Calculated properties

## HfBe5 [P6/mmm]
DFT (r2SCAN) results
rms displacement along one axis at 298 K (Hf): 0.059 Å
rms displacement along one axis at 298 K (Be): 0.075 Å